Computed values

PBEsol run on Al6Nb (space group C2/m) finished: density = 3.691 g/cm³, mean nearest-neighbour distance = 2.759 Å, cell parameter a = 9.570 Å, lattice parameter b = 2.843 Å, c-axis length = 8.556 Å, ∠(a, c) of the conventional cell = 100.0 °
PBEsol run on Al3Pt4ErSr2 (space group P-4m2) finished: density = 9.608 g/cm³, mean nearest-neighbour distance = 2.722 Å, cell parameter a = 4.408 Å, c-axis length = 10.71 Å, average distance from the Al site to its first coordination shell = 2.699 Å